DFT results

| Crystal | Symmetry | System | Method | Remark | Result |
|---|---|---|---|---|---|
| Cl₂IRbSn | No. 2 | (110) facet, 18.4 Å slab | DFT-PBEsol | - | electron affinity 3.41 eV |
| Ag₆Ca₃SiSn₅ | No. 42 | - | DFT-HSE06 | - | formation enthalpy -0.28 eV/atom |
| Al₂CuPd | No. 123 | neutral copper on the palladium site, pure-element reservoirs, 32-atom supercell | WC | doubtful: it includes the strain energy of another functional's geometry | energy of formation 1.47 eV |
| Mg₂Ru₂Sn | - | (100) slab, about 10 Å thick, orientation given in the ordered crystal's axes, with cadmium in place of the outermost magnesium | DFT-r2SCAN | doubtful: the cells may be in different spin or electronic states, so their differences needn't come from the stated change | work function Φ 4.11 eV |
| Al₄Ga₃InSe₈ | No. 156 | lead atom occupying a gallium lattice site (site 3 of 3), on 1 of 9 sublattice sites | DFT (LDA) | doubtful | calculated largest spacing between adjacent energy levels near the Fermi level 0.600 eV |
| KSrRhH6 | F-43m | - | DFT-r2SCAN | - | volume 12.8 A^3/atom |
| Au₆Cu₂TiZr₃ | No. 107 | - | PET-OMat-S (machine-learned potential) | - | aggregate shear-wave velocity V_S 1.769 km s⁻¹; Debye temperature (elastic) 227.3 K |
| Fe₃P₄Ru | No. 5 | - | PET-OMat-S (machine-learned potential) | - | formation enthalpy -0.33 eV/atom |
| AsCuSe₂ | - | (100) slab, about 8 Å thick, orientation given in the ordered crystal's axes, with phosphorus in place of the outermost arsenic | DFT-PBEsol | - | average nearest-neighbour interatomic distance 2.325 Å; distance between the outermost atomic planes 6.048 Å; distance from a substituted site to the nearest host atom in the film 2.265 Å |
| β-Cl₃CrRb | - | (100) facet, 12.0 Å slab | DFT-HSE06 | not the ground state | average nearest-neighbour interatomic distance 2.579 Å; z_max − z_min of the slab's atomic positions 10.23 Å; minimum distance between any two atoms 2.372 Å |
| NiPd₂Sc₃Sn₃ | No. 157 | - | HSEsol | - | D(E) averaged from about 0.4 eV below to about 0.4 eV above E_F 0.249 states/eV per atom |
| CrMoN₄Ti₂ | No. 156 | - | DFT-PBEsol | - | unit-cell edge length a 2.800 Å; c lattice constant 10.77 Å |
| spinel Cu₂GeO₄ | - | chlorine atom occupying an oxygen lattice site, on 1 of 16 sublattice sites | BEEF-vdW | doubtful: the moment doesn't fit the electron count, so bands are partly filled on this k-mesh | calculated largest spacing between adjacent energy levels near the Fermi level 0.481 eV; calculated energy separation between the highest filled and lowest empty states 0.000 eV |
| CaFeNiSi2 | I-4m2 | - | DFT-r2SCAN | - | formation enthalpy -0.48 eV/atom |
| Ag₂La₃SrZn₂ | No. 8 | - | DFT-PBEsol | doubtful: the cell and its end members may not have kept one structure | energy relative to the composition-weighted average of Sr₂AgZn and La₂AgZn in their Amm2 forms 16.80 meV/atom |
| Al₄Cu₅ | No. 139 | - | r2SCAN+rVV10 | - | D(E) averaged from about 0.2 eV below to about 0.2 eV above E_F 0.270 states/eV per atom |
| SeTi | No. 187 | (112̄0) facet, 8.4 Å slab | DFT-r2SCAN | - | D(E) averaged from about 0.2 eV below to about 0.2 eV above E_F 0.608 states/eV per atom |
| Pt₉SbY₂ | No. 123 | titanium atom occupying an yttrium lattice site, on 1 of 4 sublattice sites | r2SCAN+SOC | - | ΔE_sub 0.62 eV |
| Pt₂SnY | No. 194 | - | DFT-r2SCAN | - | unit-cell edge length a 4.526 Å; c lattice constant 9.090 Å; ρ 12.31 g/cm³; average nearest-neighbour interatomic distance 2.800 Å; minimum distance between any two atoms 2.735 Å |
| Na₂NiO₂ | No. 36 | neutral nickel-site vacancy, calculated in a cell of 30 atoms | HSEsol | doubtful | calculated largest spacing between adjacent energy levels near the Fermi level 1.164 eV |
| Al₃Co₂Cu | No. 123 | (101) facet, 10.8 Å slab | HSE12s | doubtful: the cells may be in different spin or electronic states, so their differences needn't come from the stated change | D(E) averaged from about 0.2 eV below to about 0.2 eV above E_F 0.244 states/eV per atom |
| GaSe₂Y₃ | No. 71 | - | MACE-MPA-0 (machine-learned potential) | - | bulk modulus B_0 68 GPa |
| Co₂Ni₂Pd₃ | No. 160 | (112̄0) facet, 6.5 Å slab | DFT-PBEsol | - | magnetic moment per atom 0.90 μB per atom |
| AsHfPTi | No. 164 | - | DFT-r2SCAN | without LO-TO splitting | highest Γ-point phonon frequency 391 cm⁻¹ |